Simulation summary

Calculations on monoclinic InCdAgS3 (Cm, monoclinic) with HSE06 yield a formation energy of -0.6 eV/atom.
With HSE06, we obtain for tetragonal CoZrSi (P4/nmm, tetragonal) a density of states within about 0.4 eV of the Fermi energy of 0.455 states/eV per atom.
Calculations on a neutral H interstitial in Mn (Cmcm) (24-atom cell) with PBEsol yield a largest displacement of a host atom of 0.050 Å.
Calculations on a Pb-for-Li substitution (site 2 of 2) in tetragonal HfCaLi2F8 (I-4, tetragonal) (1 out of 4) with r2SCAN+rVV10 yield a ΔE_sub of 5.8 eV.
Calculations on trigonal GaIn2Sc3N6 (P-3m1, trigonal) with DD-RSH-CAM yield a calculated max. energy gap near EF of 1.916 eV and a calculated occupied-unoccupied gap of 1.916 eV.
Calculations on cubic Mg6GeO8 (Fm-3m, cubic) with rigid-ion Morse (force field) yield a polycrystalline shear modulus in the Voigt-Reuss-Hill approximation of 86.12 GPa, a Hill Young's modulus EH of 216.2 GPa, an elastic tensor component C11 of 242.8 GPa, an elastic tensor component C12 of 99.43 GPa, an elastic tensor component C44 of 97.33 GPa and a Poisson's ratio (Voigt–Reuss–Hill average) of 0.255.
Calculations on a neutral H interstitial in MnF2 (Pbcn) (24-atom cell, F-rich) with r2SCAN+rVV10 (remark: doubtful: it includes the strain energy of another functional's geometry) yield a defect formation enthalpy ΔHf of 2.0 eV.
With PBEsol, we obtain for monoclinic Sc6Te5 (C2/m, monoclinic) a mean atomic volume of 25 A^3/atom.
Calculations on an Al-for-Ti substitution in trigonal TiSi2 (P3212, trigonal) (1 out of 9) with r2SCAN yield a length of lattice vector a of 4.707 Å, a lattice parameter c of 6.568 Å, an average bond length at the dopant site (10 nearest neighbors) of 2.736 Å and an atomic volume change ΔΩ/Ω0 of 0.266 %.
Calculations on the neutral Mn vacancy in tetragonal Au7Mn (I4/mmm, tetragonal) (32-atom supercell) with HSE06 yield a density of states within about 0.4 eV of the Fermi energy of 0.255 states/eV per atom, a DOS spin polarization near EF of -3.19 %, a M_tot per cell of 4.825 μB and a largest atomic spin magnetic moment of 4.628 μB.
Calculations on the (001) facet of tetragonal CrNb4N5 (I4/m, tetragonal) (film thickness 4.3 Å) with HSE12s yield a calculated band gap of 0.0 eV.
With r2SCAN+rVV10, we obtain for the neutral Zn vacancy in trigonal InZnCa (P31m, trigonal) (27-atom supercell, referenced to the pure elements) a defect formation enthalpy ΔHf of 1.0 eV.